DFT results

RbAgBr2 in P-3m1 / DFT-PBEsol / electron band mass: 0.28 m_e
RbSr2AsBr2 in P-6m2 / PET-OMat-S (machine-learned potential) / stiffness matrix element C44: 11.26 GPa / ν_H: 0.275 / isotropic aggregate V_P: 3.158 km/s / shear sound speed (polycrystalline): 1.759 km/s / Debye temperature derived from elastic moduli: 175.8 K
wurtzite ZnS in P63mc, started as wurtzite / DFT (LDA) (remark: doubtful: it includes the strain energy of another functional's geometry) / relative energy E_rel vs. the P63mc (form 1) polymorph: 3.07 meV/atom
α-cristobalite SiO2 in P43212, -1% uniaxial strain along [110] / Vashishta (force field) / elastic strain energy: 0.228 meV/atom / uniaxial tensile stress (negative in compression): -0.533 GPa